Computed values

## Cr(CO)6 adsorbed on Ru(0001), with a quarter layer of O in hcp hollows (2×2), coverage 0.99 per nm², intact
vdW-DF2 results
remark: at best metastable, as a reacted form is lower in r2SCAN+rVV10
shortest bond from adsorbate C to surface Ru: 2.31 Å